Computed values

crystal; space group; system; theory; adsorption energy of whole CO2 by a learned potential, which relaxed the structures [eV]
rock salt MnN; Fm-3m; (100)-oriented surface; PET-MAD; -0.29
CoIn2; Fddd; (011) surface; PET-MAD; -0.43